Computed values

[rev-vdW-DF2] Rh(acac)(cod) adsorbed on Rh(211) precovered with 7.9 NH per nm², 1.78 nm² cell, acac: acetylacetonate, cod: 1,5-cyclooctadiene: longest C–C bond in the adsorbed species = 1.54 Å, Rh-O bond length of the adsorbed species = 2.06 Å, C-O bond length of the adsorbed species = 1.29 Å, maximum Rh–C bond distance in the adsorbate = 2.13 Å
[harmonic transition-state theory on rev-vdW-DF2] SiH3CH3* → CH3* + SiH3* on Si-terminated CoSi2(111) with 3.6 CO nm⁻² preadsorbed, 1.12 nm² cell (remark: this method missed its lab check on clean surfaces' barriers): log10 of the forward rate constant in s⁻¹ at 200 °C = -6.3, log10 of the forward rate constant in s⁻¹ at 300 °C = -3.2, log10 of the forward rate constant in s⁻¹ at 400 °C = -1.1, log10(k_rev/s⁻¹) at 300 °C, per site at unit coverages = -5.9, log10 of the probability of reaction per impinging gas molecule at 300 °C, provided the layer does not block it = -15.5
[r²SCAN ΔSCF] CuAu-I ordered InGaAs2 [P-4m2], Ta on Ga's site, In and Ga in alternate (001) planes (the real alloy is mostly random), charge +2, atom: In with 4 As at 2.61 to 2.70 Å, 4.2 Å from the defect (remark: such values missed their lab check, which had only other elements; one k-point can split like atoms by about 0.3 eV): ΔEB(In 3d) relative to the perfect crystal = 0.47 eV, initial-state component of the indium 3d XPS chemical shift, referenced to the defect-free host = 0.50 eV, final-state contribution to the In 3d core-level shift relative to the perfect crystal = -0.03 eV
[ωB97M-V/SMD//B3LYP-D4 with no outer waters] aqueous reduction [WOF3(OH)(H2O)] + H⁺ + e⁻ → [WOF3(H2O)2] (remark: this method missed its lab check; the method's mean absolute error on like measurements is 0.49 V): standard reduction potential vs. SHE = -0.24 V
[harmonic transition-state theory on rev-vdW-DF2] Ir(CH2CH)(C2H4)* fragmentation step giving Ir(CH2CH)* + C2H4* on an Ir(100) slab (remark: this method missed its lab check on barriers; the saddle is mainly another motion than the bond's breaking): log10 of the forward rate constant in s⁻¹ at 200 °C = 5.1, log10 of the forward rate constant in s⁻¹ at 300 °C = 6.3, log10 of the forward rate constant in s⁻¹ at 400 °C = 7.1, log10(k_rev/s⁻¹) at 300 °C, per site at unit coverages = 8.9
[r²SCAN ΔSCF] amorphous ternary oxide containing indium and zinc in a mole ratio of 5 to 1, In atom (with a share of the trapped electrons; neighbours O at 2.05, 2.06 and 2.19 Å; nearest metal In at 2.82 Å; 2.88 Å from the defect) at an O vacancy holding one H (charge -1; as H on metal; the missing O was bonded to 3 In; nearest metals In at 1.7 Å, In at 2.0 Å, In at 2.3 Å, In at 2.9 Å and Zn at 3.4 Å) (remark: not checked against measurements; a learned potential made the glass; the structure isn't a minimum in HSE06; it may ionize in a larger cell; metals trap two of the electrons, and in HSE06 such forms are almost never as stable as charge +1; without the cell's charged background, about 0.2 eV higher per unit of positive charge): core-electron binding energy shift ΔCEBE of In 3d from the In mean in the defect-free film = -0.41 eV
[binary-encounter-Bethe (BEB) theory on G0W0 levels//ωB97X-D3(BJ)] gaseous Cr(CO)5(SMe2), name: pentacarbonyl(dimethyl sulfide)chromium (remark: not checked against measurements): σ_ion (total, electron impact, 50 eV) = 26.7 Å², σ_ion (total, electron impact, 70 eV) = 29.2 Å², σ_ion (total, electron impact, 100 eV) = 29.3 Å², σ_ion (total, electron impact, 200 eV) = 24.5 Å², σ_ion (total, electron impact, 500 eV) = 15.0 Å², σ_ion (total, electron impact, 1000 eV) = 9.27 Å²
[TASK] In_Hf defect near the interface between amorphous HfO2 and the amorphous InGaZn4O7 beneath it, 6.0 Å into the amorphous HfO2 from interface 2, at a site bonded to 6 O (remark: one site in one model; a metastable level in HSE06; the same calculation in HSE06 missed its lab check): ε(0/-1) − E_VBM, a-InGaZn4O7 = 0.24 eV